1. c-BP: HSE06, on the structure from r2SCAN high-frequency dielectric constant (HSE06) 8.35 [measured: electronic permittivity = 8.2 (zinc-blende)]
2. NaMgAl(CN₂)F₄ (#62): HSE06, on the structure from r2SCAN high-frequency dielectric constant (HSE06) 2.30
3. Zn₂PO₄ (#2): HSE06, on the structure from r2SCAN high-frequency dielectric constant (HSE06) 2.86
4. KAgF₄ (#12): HSE06, on the structure from r2SCAN high-frequency dielectric constant (HSE06) 2.27
5. MgHg(CO₃)₂ (#148): HSE06, on the structure from r2SCAN high-frequency dielectric constant (HSE06) 3.15
6. Ba₂ZnO₂Br₂ (#12): HSE06, on the structure from r2SCAN+rVV10 high-frequency dielectric constant (HSE06) 3.46
7. Ra₂MgF₆ (#225): HSE06, on the structure from r2SCAN high-frequency dielectric constant (HSE06) 2.37
8. Ca₃Sc₂Ti₃O₁₂ (#230): HSE06, on the structure from r2SCAN high-frequency dielectric constant (HSE06) 3.69
9. CsSbB₂O₆ (#33): HSE06, on the structure from r2SCAN high-frequency dielectric constant (HSE06) 2.89
10. CdSnSiS₄ (#82): HSE06, on the structure from r2SCAN+rVV10 high-frequency dielectric constant (HSE06) 7.64
11. β-K2SO4-type Ba₂SiO₄: HSE06, on the structure from r2SCAN high-frequency dielectric constant (HSE06) 3.22
12. BeF₆ (#139): HSE06, on the structure from r2SCAN high-frequency dielectric constant (HSE06) 1.68